* MgB (R-3m): DFT (LDA) near-Fermi-level density of states (DOS, window half-width ≈ 0.2 eV) 0.226 states/eV per atom, avg. Fermi velocity vF 7.023 10⁵ m/s, isotropically averaged Drude plasma energy 5.765 eV, intraband plasma frequency ωp (E ∥ ab) 6.206 eV, Drude ħω_p (c-axis component) 4.761 eV, bulk resistivity × MFP, directional mean 12.85 10⁻¹⁶ Ω m²
* PdRhYLa (Amm2): DFT-PBEsol near-Fermi-level density of states (DOS, window half-width ≈ 0.2 eV) 0.608 states/eV per atom, avg. Fermi velocity vF 4.356 10⁵ m/s, VRH shear modulus G 26.15 GPa, Hill-averaged Young's modulus 71.47 GPa, isotropically averaged Drude plasma energy 4.031 eV, bulk resistivity × MFP, directional mean 14.83 10⁻¹⁶ Ω m²
* Al3RuIrMo3 (P3m1): r²SCAN+rVV10 near-Fermi-level density of states (DOS, window half-width ≈ 0.2 eV) 0.390 states/eV per atom
* GaSiSb (P-3m1), at the lattice parameters of GaGeSb: DFT (r2SCAN) near-Fermi-level density of states (DOS, window half-width ≈ 0.2 eV) 0.037 states/eV per atom
* RhVNb2 (P4/mmm), +1.5% equibiaxial strain in (001): hybrid DFT (HSE06) near-Fermi-level density of states (DOS, window half-width ≈ 0.2 eV) 0.590 states/eV per atom, avg. Fermi velocity vF 3.783 10⁵ m/s, strain energy 8.167 meV per atom, mean in-plane stress σ∥ (positive = tensile) 5.650 GPa
* Ti2SnTe6 (P-31m): rVV10 near-Fermi-level density of states (DOS, window half-width ≈ 0.2 eV) 0.712 states/eV per atom, VRH shear modulus G 8.98 GPa, Hill-averaged Young's modulus 24.62 GPa, elastic stiffness c11 49.70 GPa, elastic stiffness c12 31.80 GPa, elastic stiffness c13 23.72 GPa
* Sn2GePb2 (R-3m): DFT-PBEsol near-Fermi-level density of states (DOS, window half-width ≈ 0.2 eV) 0.212 states/eV per atom, VRH shear modulus G 15.99 GPa, Hill-averaged Young's modulus 42.17 GPa, elastic stiffness c11 61.37 GPa, elastic stiffness c12 25.18 GPa, elastic stiffness c13 26.64 GPa
* β-MoGe2 (I4/mmm): optB88-vdW near-Fermi-level density of states (DOS, window half-width ≈ 0.2 eV) 0.282 states/eV per atom, avg. Fermi velocity vF 3.683 10⁵ m/s
* Mn2CoSn3 (Cmmm): DFT (LDA) near-Fermi-level density of states (DOS, window half-width ≈ 0.2 eV) 0.800 states/eV per atom, spin polarisation near the Fermi level -55.74 %, maximum spin magnetic moment on a single atom 1.981 μB
* RbTl3S2 (P-4m2), at a pressure of 0.5 GPa: WC near-Fermi-level density of states (DOS, window half-width ≈ 0.2 eV) 0.030 states/eV per atom
* CuIrW (P4/nmm): DFT (r2SCAN) near-Fermi-level density of states (DOS, window half-width ≈ 0.2 eV) 0.650 states/eV per atom, isotropically averaged Drude plasma energy 5.873 eV, intraband plasma frequency ωp (E ∥ ab) 6.522 eV, Drude ħω_p (c-axis component) 4.287 eV, bulk resistivity × MFP, directional mean 7.980 10⁻¹⁶ Ω m², ρ0λ within the basal plane 6.374 10⁻¹⁶ Ω m²
* AgHf5 (P4/mmm): DFT-PBEsol near-Fermi-level density of states (DOS, window half-width ≈ 0.2 eV) 1.031 states/eV per atom, VRH shear modulus G 53.18 GPa, Hill-averaged Young's modulus 138.0 GPa, elastic stiffness c11 194.5 GPa, elastic stiffness c12 53.74 GPa, elastic stiffness c13 93.51 GPa
* Mo3TiN4 (P-3m1): hybrid DFT (HSE06) (remark: doubtful: the average over energy may be far from the value at the Fermi level itself, and can even change the other way) near-Fermi-level density of states (DOS, window half-width ≈ 0.2 eV) 0.314 states/eV per atom
* C49 titanium disilicide: r²SCAN+SOC near-Fermi-level density of states (DOS, window half-width ≈ 0.2 eV) 0.245 states/eV per atom
* RuTiWTa (F-43m), at the lattice parameters of TaWMoRu: DFT-PBEsol near-Fermi-level density of states (DOS, window half-width ≈ 0.2 eV) 0.559 states/eV per atom, avg. Fermi velocity vF 4.628 10⁵ m/s
* MoCo2B2 (I4/mmm), on the lattice of NbCo2B2: hybrid DFT (HSE06) near-Fermi-level density of states (DOS, window half-width ≈ 0.2 eV) 0.406 states/eV per atom
* Sc3As2S (Immm): MS0 (remark: doubtful: the average over energy may be far from the value at the Fermi level itself, and can even change the other way) near-Fermi-level density of states (DOS, window half-width ≈ 0.2 eV) 0.280 states/eV per atom
* InCaGe (C2/m): DFT (r2SCAN) near-Fermi-level density of states (DOS, window half-width ≈ 0.2 eV) 0.252 states/eV per atom, isotropically averaged Drude plasma energy 3.468 eV, bulk resistivity × MFP, directional mean 31.61 10⁻¹⁶ Ω m²
* CuHfGe (P-6m2), at the lattice parameters of HfCuSn: optB88-vdW near-Fermi-level density of states (DOS, window half-width ≈ 0.2 eV) 0.446 states/eV per atom
* TiVSi (P4/nmm): mBEEF near-Fermi-level density of states (DOS, window half-width ≈ 0.2 eV) 0.727 states/eV per atom
* TaCoIr2 (I-4m2): WC near-Fermi-level density of states (DOS, window half-width ≈ 0.2 eV) 0.923 states/eV per atom, avg. Fermi velocity vF 2.666 10⁵ m/s
* Mo2AsP (Imm2): BEEF-vdW near-Fermi-level density of states (DOS, window half-width ≈ 0.2 eV) 0.700 states/eV per atom, avg. Fermi velocity vF 3.338 10⁵ m/s
* Al2TiHf (P4/mmm), shear strain of +3% between the [001] and [110] directions: DFT (r2SCAN) near-Fermi-level density of states (DOS, window half-width ≈ 0.2 eV) 0.720 states/eV per atom, avg. Fermi velocity vF 4.553 10⁵ m/s, strain energy 5.697 meV per atom, tangential stress 3.494 GPa
* HfZr4 (Immm), -2% biaxial strain in the (010) plane: DFT-PBEsol near-Fermi-level density of states (DOS, window half-width ≈ 0.2 eV) 0.942 states/eV per atom, strain energy 11.36 meV per atom, mean in-plane stress σ∥ (positive = tensile) -4.189 GPa